Formula, Case, Method, Remark, Quadrupole coupling C_Q of ¹⁷O [MHz], Field-gradient asymmetry η
a-InGaZnO4 obtained at a quenching rate of 3 K ps⁻¹, "O atom (bonded to 3 In and 1 Zn at 2.11 to 2.49 Å), quenched sample no. 5, free of defects", r2SCAN, such values missed their lab check; a learned potential made the glass, 4.98, 0.20